Computed values

r²SCAN+rVV10 shifted to the HSE06 gap predicts that In3YBr6 in P21/c, #14 has a refractive index (589 nm, 46° from c) of 2.26, a refractive index at 589 nm for light polarized at 17° to a of 2.30 and a RI at 589 nm (along b) of 2.32.

r²SCAN+rVV10 shifted to the HSE06 gap predicts that InHoBa3S6 in R-3c, #167 has an ordinary refractive index at 589 nm of 2.40 and a c-axis refractive index at 589 nm of 2.51.

r²SCAN+rVV10 shifted to the HSE06 gap predicts that PuIn2CsI6 in P1, #1 has a refractive index (589 nm, 58° from c) of 2.22, a refractive index at 589 nm for light polarized at 35° to a of 2.27 and a RI at 589 nm (vibration direction 36° from b) of 2.39.

r²SCAN shifted to the HSE06 gap gives ZrAl2Er2Ba5O13 in P63/mmc, #194 an ordinary refractive index at 589 nm of 1.88 and a c-axis refractive index at 589 nm of 1.92.

r²SCAN+rVV10 shifted to the HSE06 gap gives BaSrGeSe4 in P21/m a refractive index at 589 nm for light polarized at 29° to a of 2.49, a refractive index (589 nm, 11° from c) of 2.53 and a RI at 589 nm (along b) of 2.55.

r²SCAN shifted to the HSE06 gap predicts that TlPO3 in P-421c, #114 has an ordinary refractive index at 589 nm of 1.87 and a c-axis refractive index at 589 nm of 1.88.

r²SCAN+U shifted to the HSE06 gap predicts that usovite-type Fe2MnCaBa2F14 has a refractive index at 589 nm for light polarized at 40° to a of 1.57, a refractive index (589 nm, 38° from c) of 1.63 and a RI at 589 nm (along b) of 1.63.

r²SCAN+rVV10 shifted to the HSE06 gap gives NiLaBaS3 in Cmcm, #63 a refractive index at 589 nm for light polarized along a of 2.52, a RI at 589 nm (along b) of 2.43 and a c-axis refractive index at 589 nm of 2.62.

r²SCAN+rVV10 shifted to the HSE06 gap predicts that La2GeAt2 in R-3m, #166 has an ordinary refractive index at 589 nm of 2.61 and a c-axis refractive index at 589 nm of 3.01.

r²SCAN+rVV10 shifted to the HSE06 gap predicts that NpScK2S4 in P2/m, #10 has a refractive index at 589 nm normal to the ab plane of 2.21, a RI at 589 nm (along b) of 3.06 and a refractive index at 589 nm for light polarized along a of 3.23.

r²SCAN+rVV10 shifted to the HSE06 gap gives C12H18CuN4O4 in P21, #4 a refractive index at 589 nm for light polarized at 28° to a of 1.71, a RI at 589 nm (along b) of 1.71 and a refractive index (589 nm, 15° from c) of 1.81.

When CuBr (F-43m) is measured, the refractive index is 2.117 (at 589.3 nm) and the refractive index is 2.12 (printed as n_e). r²SCAN shifted to the HSE06 gap predicts that CuBr in P63/mmc, #194 has an ordinary refractive index at 589 nm of 2.60 and a c-axis refractive index at 589 nm of 2.11.

r²SCAN+U+rVV10 shifted to the HSE06 gap gives (NH4)2Fe(C2O4)Cl3·2H2O in P21/m an index of refraction at 589 nm almost perpendicular to the ab-plane of 1.59, a RI at 589 nm (along b) of 1.67 and a refractive index at 589 nm for light polarized at 3° to a of 1.75.

r²SCAN+U+rVV10 shifted to the HSE06 gap gives Ni5(TeO3)4Br2 in C2/c a refractive index at 589 nm for light polarized at 61° to a of 2.07, a RI at 589 nm (along b) of 2.17 and a refractive index (589 nm, 26° from c) of 2.18.

r²SCAN+rVV10 shifted to the HSE06 gap predicts that Bi2Rb3SbTe6 in C2/m, #12 has a refractive index at 589 nm normal to the ab plane of 3.68, a RI at 589 nm (along b) of 5.20 and a refractive index at 589 nm for light polarized along a of 5.21.

r²SCAN shifted to the HSE06 gap gives EuO2H2Cl in P21/m, #11 a refractive index at 589 nm for light polarized at 50° to a of 1.89, a refractive index (589 nm, 27° from c) of 1.95 and a RI at 589 nm (along b) of 2.04.

r²SCAN shifted to the HSE06 gap predicts that IrCdTlH6 in P312 has an ordinary refractive index at 589 nm of 2.43 and a c-axis refractive index at 589 nm of 2.47.

r²SCAN+rVV10 shifted to the HSE06 gap gives Li2Rb2TeSe in P4mm, #99 an ordinary refractive index at 589 nm of 2.15 and a c-axis refractive index at 589 nm of 2.16.

r²SCAN+rVV10 shifted to the HSE06 gap gives AcIBrF in R3m, #160 an ordinary refractive index at 589 nm of 1.96 and a c-axis refractive index at 589 nm of 1.99.

When Mn2CaO4 (Pbcm) is measured, the refractive index is 2.1 (marokite, single crystal, at 589 nm, least principal value, approximate value) and the refractive index is 2.42 (marokite, at 589 nm, greatest principal value, approximate). r²SCAN+U shifted to the HSE06 gap gives Mn2CaO4 marokite a refractive index at 589 nm for light polarized along a of 2.19, a RI at 589 nm (along b) of 2.28 and a c-axis refractive index at 589 nm of 2.28.

r²SCAN shifted to the HSE06 gap gives AuPdRb2O4 in Amm2, #38 a refractive index at 589 nm for light polarized along a of 0.02, a RI at 589 nm (along b) of 1.64 and a c-axis refractive index at 589 nm of 2.17.

r²SCAN+rVV10 shifted to the HSE06 gap predicts that Hg3MgTe4 in Pmn21, #31 has a refractive index at 589 nm for light polarized along a of 3.37, a RI at 589 nm (along b) of 3.34 and a c-axis refractive index at 589 nm of 3.30.

r²SCAN+rVV10 shifted to the HSE06 gap gives CaTe in P63/mmc, #194 an ordinary refractive index at 589 nm of 2.57 and a c-axis refractive index at 589 nm of 2.59.

r²SCAN+rVV10 shifted to the HSE06 gap predicts that GdSeAt in Pmmn has a refractive index at 589 nm for light polarized along a of 2.59, a RI at 589 nm (along b) of 2.52 and a c-axis refractive index at 589 nm of 2.44.